{"formula": "Mg2Pd8Sb", "sg": "Immm", "xc": "r2SCAN meta-GGA", "ħω_p (intraband, unscreened) [eV]": 4.40, "minimum unscreened plasma energy over polarizations [eV]": 4.03, "plasmonic quality factor −ε_1/ε_2 at 633 nm": 0.47, "solar-weighted absorptance of an optically thick sample [%]": 36, "daylight transmission at 10 nm thickness [%]": 29, "width of the hyperbolic region [eV]": 0.00}
{"formula": "Y4CuSn8", "sg": "Pmm2", "xc": "r2SCAN meta-GGA", "ħω_p (intraband, unscreened) [eV]": 4.01, "minimum unscreened plasma energy over polarizations [eV]": 2.10, "lowest plasmon energy [eV]": 13.73, "plasmonic quality factor −ε_1/ε_2 at 633 nm": 0.07, "solar-weighted absorptance of an optically thick sample [%]": 39, "daylight transmission at 10 nm thickness [%]": 23}
{"formula": "AgRuBaP", "sg": "P4/nmm", "xc": "r2SCAN meta-GGA", "ħω_p (intraband, unscreened) [eV]": 3.13, "minimum unscreened plasma energy over polarizations [eV]": 1.85, "lowest plasmon energy [eV]": 10.21, "plasmonic quality factor −ε_1/ε_2 at 633 nm": 0.02, "solar-weighted absorptance of an optically thick sample [%]": 52, "daylight transmission at 10 nm thickness [%]": 40}
{"formula": "CoIr2", "sg": "I4/mmm", "xc": "r2SCAN meta-GGA", "ħω_p (intraband, unscreened) [eV]": 6.26, "minimum unscreened plasma energy over polarizations [eV]": 5.10, "plasmonic quality factor −ε_1/ε_2 at 633 nm": 0.62, "solar-weighted absorptance of an optically thick sample [%]": 23, "daylight transmission at 10 nm thickness [%]": 11, "width of the hyperbolic region [eV]": 0.00}